| crystal | space group | case | method | remark | result |
|---|---|---|---|---|---|
| trigonal actinium oxide (Ac₂O₃) | P3̄m1, trigonal | substitutional S on the O site (S_O) (6-fold site), 1/27 substitution | r2SCAN+D3(BJ)-ATM | - | calculated largest gap near EF 3.951 eV; calculated ε(lowest unoccupied) − ε(highest occupied) 3.951 eV |
| monoclinic CdSiPAs(010) slab | Cc, monoclinic | d_slab = 12.2 Å | PBEsol+D3 | - | calculated band gap 0.97 eV |
| monoclinic SrMn₂F₆ | C2/m, monoclinic | - | r2SCAN+rVV10 | not the ground state | maximum site-projected spin moment 4.364 μB |
| tetragonal TaWSi₄(101) slab | P4/mmm, tetragonal | d_slab = 12.0 Å | PBEsol | - | surface energy σ 2.43 J m-2 |